{"compound": "YPdF7", "space_group": "P2_1/c", "method": "r2SCAN", "distance between the nearest palladium and fluorine atoms [Å]": 1.90, "distance between the nearest yttrium and fluorine atoms [Å]": 2.16}
{"compound": "CaAu8Sn2", "space_group": "Immm", "method": "r2SCAN", "nearest-neighbour Au–Au distance [Å]": 2.70, "distance between the nearest gold and tin atoms [Å]": 2.80, "distance between the nearest calcium and gold atoms [Å]": 3.13}
{"compound": "Ta5AuS", "space_group": "F-43m", "method": "r2SCAN", "distance between the nearest tantalum and sulfur atoms [Å]": 2.47, "distance between the nearest tantalum and gold atoms [Å]": 2.75, "nearest-neighbour Ta–Ta distance [Å]": 2.83}
{"compound": "CeAg2ZnF8", "space_group": "P-1", "method": "r2SCAN", "distance between the nearest zinc and fluorine atoms [Å]": 1.96, "distance between the nearest cerium and fluorine atoms [Å]": 2.17, "distance between the nearest silver and fluorine atoms [Å]": 2.39}
{"compound": "Sc6Ti7Ni16", "space_group": "Fm-3m", "method": "r2SCAN", "distance between the nearest titanium and nickel atoms [Å]": 2.41, "distance between the nearest scandium and nickel atoms [Å]": 2.89}
{"compound": "LaY2Cu4Ga2", "space_group": "C2/m", "method": "r2SCAN", "distance between the nearest copper and gallium atoms [Å]": 2.51, "distance between the nearest yttrium and copper atoms [Å]": 2.90, "distance between the nearest lanthanum and copper atoms [Å]": 2.96}
{"compound": "Y4PdPt3", "space_group": "Pm", "method": "r2SCAN", "distance between the nearest yttrium and platinum atoms [Å]": 2.86, "distance between the nearest palladium and platinum atoms [Å]": 2.87, "distance between the nearest yttrium and palladium atoms [Å]": 2.89}
{"compound": "MgZnAl6", "space_group": "Amm2", "method": "r2SCAN", "distance between the nearest zinc and aluminum atoms [Å]": 2.80, "nearest-neighbour Al–Al distance [Å]": 2.82, "distance between the nearest magnesium and zinc atoms [Å]": 2.83}
{"compound": "Tl2SrBr4", "space_group": "C2/m", "method": "r2SCAN+rVV10", "distance between the nearest strontium and bromine atoms [Å]": 3.02, "distance between the nearest thallium and bromine atoms [Å]": 3.30}
{"compound": "LaBiZnFeO6", "space_group": "Pc", "method": "r2SCAN+U", "distance between the nearest iron and oxygen atoms [Å]": 1.87, "distance between the nearest zinc and oxygen atoms [Å]": 1.93, "distance between the nearest bismuth and oxygen atoms [Å]": 2.09, "distance between the nearest lanthanum and oxygen atoms [Å]": 2.40}
{"compound": "Li4Dy3BiS8", "space_group": "R-3m", "method": "r2SCAN", "distance between the nearest lithium and sulfur atoms [Å]": 2.70, "distance between the nearest dysprosium and sulfur atoms [Å]": 2.74, "distance between the nearest bismuth and sulfur atoms [Å]": 2.79}
{"compound": "Zr4Cu3", "space_group": "I4/mmm", "method": "r2SCAN", "nearest-neighbour Cu–Cu distance [Å]": 2.58, "distance between the nearest zirconium and copper atoms [Å]": 2.80}
{"compound": "Mg(BC4N4)2·2H2O", "space_group": "I-42d", "method": "r2SCAN+rVV10", "distance between the nearest oxygen and hydrogen atoms [Å]": 0.98, "distance between the nearest carbon and nitrogen atoms [Å]": 1.15, "distance between the nearest boron and carbon atoms [Å]": 1.58, "distance between the nearest magnesium and oxygen atoms [Å]": 2.02}
{"compound": "Ru2MnSn", "space_group": "P4/mmm", "method": "r2SCAN", "distance between the nearest ruthenium and manganese atoms [Å]": 2.69, "distance between the nearest ruthenium and tin atoms [Å]": 2.69}
{"compound": "RbOsSbO6", "space_group": "Imma", "method": "r2SCAN", "distance between the nearest osmium and oxygen atoms [Å]": 1.89, "distance between the nearest antimony and oxygen atoms [Å]": 1.96, "distance between the nearest rubidium and oxygen atoms [Å]": 3.10}
{"compound": "Cu2HfSe3", "space_group": "P21/m", "method": "r2SCAN+rVV10", "distance between the nearest copper and selenium atoms [Å]": 2.45, "distance between the nearest hafnium and selenium atoms [Å]": 2.50}